Formula & Space group & Case & Theory & a-axis length [Å] & Lattice parameter c [Å] & Mean dopant–neighbour distance over the 6 closest atoms [Å] & Volumetric strain based on volume per atom [%] \\
\hline
ordered Ta0.5Nb0.5C & No. 187 & Mo replacing Nb, 1 out of 9 & LDA & 2.999 & 5.682 & 2.209 & -0.589 \\